Calculated properties

r²SCAN predicts that Rh on Ge's site in rutile GeO2 (P42/mnm) has a QTAIM charge of the Rh atom with the defect in the +1 charge state of 1.90 e, a QTAIM charge of the Rh atom with the defect in the 0 charge state of 1.74 e and a QTAIM charge of the Rh atom with the defect in the -1 charge state of 1.48 e.